DFT results

Calculations on InVBr2F (P4/mmm) with r2SCAN+U yield a main component V_zz of the EFG tensor at In of -0.43 ×10²¹ V/m², an asymmetry parameter η of the In EFG tensor of 0.00, a magnitude of e²qQ/h at the In site of 7.97 MHz, a highest In NQR frequency of 1.33 MHz, a main component V_zz of the EFG tensor at V of -7.66 ×10²¹ V/m² and an asymmetry parameter η of the V EFG tensor of 0.00.